First-principles data

monoclinic Ag$_2$SiS$_3$ (space group C2/c) by r²SCAN → average electron effective mass 0.22 m0